When wurtzite ZnO with Li on 16.7% of the cation sites and Sc on 16.7% of the cation sites (stress-free, one quasi-random Zn32Li8Sc8O48 cell) is calculated with DFT-r2SCAN (remark: the same calculation in HSE06 missed its lab check), the computed band gap (counting any defect levels) is 1.84 eV.
We ran harmonic transition-state theory on optB88-vdW//rev-vdW-DF2 on *Al(CH3)2 + *CuI → *Al(CH3)2I + *Cu on Al-terminated θ-phase CuAl2(001) (remark: the same calculation in rev-vdW-DF2 missed its lab check on barriers) and found that its common logarithm of the rate constant of the forward reaction in s⁻¹ per site, at 200 °C and unit coverages is 5.6, its common logarithm of the rate constant of the forward reaction in s⁻¹ per site, at 300 °C and unit coverages is 6.8 and its common logarithm of the rate constant of the forward reaction in s⁻¹ per site, at 400 °C and unit coverages is 7.6.
When an In atom (neighbours O at 2.02, 2.08, 2.13, 2.14 and 2.28 Å; nearest metal Zn at 3.03 Å; 2.6 Å from the defect) at an O vacancy (charge +2; the missing O was bonded to 4 In; nearest metals In at 2.3 Å, In at 2.5 Å, In at 2.6 Å, In at 2.7 Å and Zn at 3.2 Å) in amorphous In-Zn oxide (In:Zn = 5:1) is calculated with HSE06 on r²SCAN geometries (remark: such values missed their lab check, which had only other elements; a learned potential made the glass), the ¹¹⁵In quadrupole coupling C_Q (eQV_zz/h) is -219 MHz and the quadrupole asymmetry parameter η is 0.64.
We ran r²SCAN+rVV10 on atomic F adsorbed on bare TiN(111), ending in Ti (coverage 1.08 per nm²) (remark: the slab's magnetism is unchecked; the slab's magnetism is probably much exaggerated) and found that its shortest bond from adsorbate F to surface Ti is 2.12 Å.
When one NH3 molecule in amorphous sp²-BN (at one cell's bottleneck, in a ring of 8 B and 8 N atoms, centred 1.71 Å from the nearest atom of the undisturbed glass, closest contact H to B 1.95 Å) is calculated with r²SCAN on r²SCAN+rVV10 geometries (remark: not checked against measurements; the glass is a bond-switching model; for the intact gas, which may also react with the glass; a lower path may be missing), the bottleneck energy of the easiest permeation path through the glass, relative to the permeant in vacuum is 2.69 eV and the migration barrier from the lowest-energy site to the highest saddle point on the most favorable path through the glass is 5.30 eV.
When an In atom (bonded to 5 O at 2.08 to 2.19 Å) in non-crystalline In-Ga oxide of metal composition In:Ga = 1:1 (defect-free, quenched sample 1) is calculated with r²SCAN with semicore states (remark: such values missed their lab check, which had only other elements; a learned potential made the glass), the ¹¹⁵In quadrupole coupling C_Q (eQV_zz/h) is 263 MHz.
When a 3-atom Pt cluster on 4H-SiC(0001), with one H on each top Si atom (lowest form found, including any reaction with the surface) is calculated with rev-vdW-DF2 (remark: the same calculation in r2SCAN+rVV10 missed its lab check; it reacts with the surface, and a lower structure may well be missing; the program warned about an electronic state), the binding energy per atom relative to free atoms (positive = bound) is 4.97 eV.
We ran LAK on r²SCAN geometries on an O atom (bonded to 2 Ga and 1 Zn; 2.74 Å from the defect) at an O vacancy holding two H (charge 0; as two H on metals; the missing O was bonded to 1 In, 1 Ga and 1 Zn; nearest metals Ga at 1.8 Å, Zn at 2.2 Å, In at 2.3 Å, Zn at 2.8 Å and Ga at 3.6 Å) in amorphous InGaZnO4 (remark: such values missed their lab check; a learned potential made the glass; includes a lasting rearrangement of the glass) and found that its ¹⁷O quadrupole coupling C_Q (eQV_zz/h) is 4.40 MHz.
When wurtzite AlN with B on 16.7% of the cation sites ((0001) film at +1% biaxial strain, one quasi-random Al40B8N48 cell, uniform polarization reversal through the layered hexagonal structure) is calculated with r²SCAN+rVV10, the ferroelectric polarization Ps along c, half of the total reversal 2P_s is 138.8 μC cm⁻², the mean anion–cation relative displacement is 1.121 Å and the effective charge per anion over the polarisation reversal path is -2.99 e.
When interstitial O in a stack with an a-HfO2 dielectric, TiN(111) top and bottom electrodes and 5.2 extra O per nm² (2.5 Å inside the electrode from interface 1, 8.6×10¹³ per cm²) is calculated with DFT-HSE06 (remark: one site in one model; only metastable here; run without spin), the net atomic charge of O from Bader analysis is -1.25 e.
We ran r²SCAN with a full core hole on an O atom (neighbours Zn at 1.93 Å (which has 4 O), Zn at 2.02 Å (4 O), In at 2.06 Å (5 O)) in amorphous indium gallium zinc oxide with an atomic ratio of In:Ga:Zn = 4:2:3 (defect-free, quenched sample 1, 1 eV broadening, energy scale calibrated to ZnO's measured peak) (remark: such values missed their lab check; a learned potential made the glass) and found that its O K-edge onset energy (σ = 0.25 Mb) is 531.11 eV, its centroid energy of the O K-edge absorption spectrum between 528 and 548 eV is 538.44 eV, its position of the 1st of 3 absorption peaks at the O K edge is 534.3 eV, its O K-edge absorption peak energy (2nd of 3 peaks) is 541.1 eV and its energy of the 3rd of 3 peaks in the O K-edge XAS spectrum is 546.5 eV.
We ran DFT-HSE06 on an antimony atom occupying an arsenic lattice site in monoclinic As2Se3 (space group P21/c, no. 14) (on the 4e site with 3 Se neighbours at a mean 2.43 Å) and found that its nearest-neighbor Sb-Se distance (charge state 0) is 2.56 Å and its off-center distance of the Sb dopant, charge state 0 is 0.15 Å.
We ran HISS on the ruthenium interstitial in α-Al2O3 (space group R-3c, no. 167) (net spin 2 μB at charge 0 and 1 μB at charge -1) (remark: the spin is unsure; a lower electronic state was found; one charge is never the lowest (negative U); one vibration describes it poorly; such values missed their lab check) and found that its S (q = 0, from the q = -1 geometry) is 87, its ħω_eff, charge state q = 0, along the 0/-1 configuration coordinate is 26 meV, its ħω_eff, charge state q = -1, along the 0/-1 configuration coordinate is 29 meV and its FWHM at 0 K of the luminescence from hole capture by a centre of charge -1 is 0.56 eV.
We ran r²SCAN-D4//PBE0-D3(BJ) on the gas-phase reaction GeCl4(CO) → GeCl4 + CO (remark: not checked against measurements; a ligand is only loosely held) and found that its reaction enthalpy for bond cleavage at 298 K is 0.8 kJ mol⁻¹.
When a Zn atom (bonded to 4 O; 3.98 Å from the defect) at an O vacancy (charge 0; the missing O was bonded to 4 Zn; nearest metals Zn at 1.5 Å, Zn at 1.6 Å, Zn at 2.3 Å, Zn at 2.4 Å and Zn at 3.6 Å) in non-crystalline Ga-Zn oxide of metal composition Ga:Zn = 1:5 is calculated with HSE06 on r²SCAN geometries (remark: such values missed their lab check; a learned potential made the glass), the electric quadrupole interaction constant C_Q(⁶⁷Zn) is 29.6 MHz.
We ran ωB97M-V//r²SCAN+rVV10 on the reaction Hf(OCH3)4* → Hf vacancy + Hf(OCH3)4(g) at a top Hf atom (originally bonded to 4 O and 3 Cl) on chlorinated monoclinic HfO2(-111) surface at a Cl coverage of 9.2 nm⁻² (1.31 nm² cell) (remark: not checked against measurements; a state may be metastable; includes the strain of a crowded layer; may include a rearrangement of the surface) and found that its desorption energy of the etching product is 3.93 eV.
When Rb (space group Im-3m, no. 229) (r2SCAN structure) is calculated with r²SCAN + Boltzmann transport with a constant mean free path (remark: this method missed its lab check), the Hall carrier concentration nH at 295 K (from the magnitude of the mean RH) is 1.05 ×10²² cm⁻³ and the Hall mobility per nm of mean free path at 295 K is 2.24 cm²/Vs.
We ran r²SCAN+rVV10 on the reaction Si-C + CH3OH → Si-OCH3 + H-C of one molecule with one Si-C bond in a-SiCN:H (39 at.% H, Si36N22C28H54) (at one 1.89 Å bond picked for a low product, with the attacked Si bonded to 1 H, 1 N and 2 C, and the leaving C to 1 H and 3 Si at angles of 90°, 110° and 146° to the bond) (remark: the glass is a bond-switching model) and found that its ΔE_ZPE (free gas + empty glass → pre-reactive complex) is 0.02 eV, its ZPE correction to the barrier measured from the separated reactants (free gas and empty glass) is -0.13 eV and its zero-point energy correction to the reaction energy (relative to the free gas and the empty glass) is 0.06 eV.
We ran ωB97X-D3(BJ) on gaseous MoCp2Br2 (name: dibromobis(cyclopentadienyl)molybdenum) and found that its angle between the Mo–Cp centroid vectors is 137 degrees.
We ran r²SCAN-D4/SMD//B3LYP-D4 on the aqueous cleavage of the Si-O bond of Si(OSiH3)F2-OSiH3 (a cluster model of SiO2) by water (helped by H2SO4) (3 further explicit waters, etchant at 1 mol/L, its parts already together, associative path) (remark: this method missed its lab check) and found that its Gibbs free energy barrier at 25 °C (largest rise from the reactants or any preceding minimum) is 58.6 kJ mol⁻¹ and its log10 of the pseudo-first-order Eyring rate constant per bond in s⁻¹ at 25 °C and 1 mol/L preassociated etchant is 2.5.
When an O atom (neighbours Zn at 2.03 Å (which has 4 O), In at 2.19 Å (4 O), In at 2.21 Å (5 O), In at 2.23 Å (5 O); 3.51 Å from the defect) at an O vacancy (charge +1; the missing O was bonded to 3 In; nearest metals In at 2.1 Å, In at 2.2 Å, In at 2.3 Å, Ga at 3.0 Å and Ga at 3.4 Å) in amorphous indium gallium zinc oxide with an atomic ratio of In:Ga:Zn = 3:2:1 is calculated with DFT-r2SCAN (remark: not checked against measurements; a learned potential made the glass; it may ionize in a larger cell; this form is never the stable one in HSE06), the isotropic hyperfine interaction constant of the ¹⁷O nucleus is -58.0 MHz, the ¹⁷O HFC tensor principal value of least magnitude is -51.1 MHz, the principal ¹⁷O HFCC (middle in magnitude) is -51.3 MHz and the principal ¹⁷O hyperfine coupling constant of largest magnitude is -71.6 MHz.
When the gas-phase dissociative electron attachment e⁻ + Zr(NEtMe)2 → Zr(NEtMe)⁻ + NEtMe is calculated with r²SCAN-D4//ωB97X-D3(BJ) (remark: not checked against measurements; a ground state's spin is unsure), the thermochemical threshold Eth(0 K) is 3.23 eV.
We ran DFT-r2SCAN on Au2Al (space group Pnma) (r2SCAN structure, axes b < a < c) and found that its vF (Fermi-surface average) is 11.0 ×10⁵ m/s.
We ran r²SCAN + one-dimensional multiphonon theory with HSE06 coupling on Zr on Si's site in beta-Si3N4 (space group P63/m) (net spin 1 μB at charge -1 and 0 μB at charge -2) (remark: such values missed their lab check badly, and real capture can be far faster) and found that its direct nonradiative multiphonon electron capture cross section at T = 300 K, initial charge state -1 is 3.6e-18 cm².
When gaseous RhCl4 (name: rhodium tetrachloride) is calculated with binary-encounter-Bethe (BEB) theory on Hartree-Fock orbitals with an ωB97M-V threshold (remark: not checked against measurements; its ionization threshold is unsure; Hartree-Fock's electronic state may differ from DFT's), the electron-impact ionisation rate coefficient for Maxwellian electrons at kT = 2 eV is 1.8e-16 m³/s, the electron-impact ionisation rate coefficient for Maxwellian electrons at kT = 3 eV is 2e-15 m³/s, the electron-impact ionisation rate coefficient for Maxwellian electrons at kT = 5 eV is 1.6e-14 m³/s and the electron-impact ionisation rate coefficient for Maxwellian electrons at kT = 10 eV is 9.7e-14 m³/s.
When Mo(CH2CHCH2)(CO)2* dissociation into Mo(CO)2* and CH2CHCH2* on Mo(321) is calculated with rev-vdW-DF2 (remark: this method puts whole depositions too far uphill), the energy change of the surface reaction, each species adsorbed on its own is -0.15 eV.
We ran LAK on r²SCAN geometries on an O atom (bonded to 1 Ga and 2 Zn; 3.55 Å from the defect) at interstitial H (charge -1; as a hydroxyl; nearest metals Ga at 2.4 Å, Ga at 2.5 Å, Ga at 2.5 Å, Ga at 2.7 Å and In at 3.3 Å) in amorphous In-Ga-Zn oxide (In:Ga:Zn = 1:3:2) (remark: such values missed their lab check; a learned potential made the glass; it may ionize in a larger cell; metals trap two of the electrons, and in HSE06 such forms are almost never as stable as charge +1) and found that its ¹⁷O quadrupole coupling C_Q (eQV_zz/h) is 4.87 MHz.
When one adsorbed Ir atom at an A-type step (square microfacet) of Ir(111) with an alternating Ir–Bi step edge is calculated with r²SCAN+rVV10 (remark: this method missed its lab check on metal adatoms; the added element's arrangement is assumed; one such structure, met by chance), the adsorption energy from the isolated gas-phase atom, surface-incorporated or rearranged configuration is -8.427 eV.
When the gas-phase ion-pair formation e⁻ + TaMe4 → TaMe3⁺ + CH3⁻ + e⁻ is calculated with B2GP-PLYP-D3(BJ)//ωB97X-D3(BJ) (remark: not checked against measurements; a structure keeps a stray imaginary mode), the thermochemical threshold Eth(0 K) is 9.21 eV.
When dissociative ionization of gaseous MoS2 into MoS + S⁺ + 2 e⁻ by electron impact is calculated with r²SCAN-D4//ωB97X-D3(BJ) (remark: not checked against measurements), the thermochemical threshold Eth(0 K) is 15.13 eV.
We ran DFT-r2SCAN on B at a vacancy trap on the Al sublattice of Al1 Ti1 (space group P4/mmm, no. 123) (B next to 8 Ti and 4 Al) (remark: run without spin, though r2SCAN would give the crystal moments) and found that its Bader charge on B is -1.55 e and its Bader atomic volume of boron is 17.7 Å^3.
We ran r²SCAN+rVV10//rev-vdW-DF2 on a layer of C adatoms on the Mo/N-terminated β-Mo2N(001) surface (1.08 nm² cell) (remark: not checked against measurements) and found that its mean reaction energy per adsorbate for forming the adlayer from CH4(g) and H2(g), at 0.9 nm⁻² is 0.73 eV, its mean reaction energy per adsorbate for forming the adlayer from CH4(g) and H2(g), at 3.7 nm⁻² is 0.82 eV and its mean reaction energy per adsorbate for forming the adlayer from CH4(g) and H2(g), at 5.6 nm⁻² is 1.00 eV.